Q: What does DFT (r2SCAN) give for Y4Te3 in Cmmm?
A: The mean atomic volume is 31.1 Å3/atom.

Q: What does r²SCAN+rVV10 give for Ag2Al2Se3S in C2?
A: The mean atomic volume is 23.2 Å3/atom.

Task: estimate the DFT (r2SCAN) result for Ag2CdGeSe4 in I-4.
Answer: mean atomic volume 26.5 Å3/atom

Task: estimate the DFT (r2SCAN) result for Sr2Cu3Ge5 in Ibam.
Answer: mean atomic volume 19.0 Å3/atom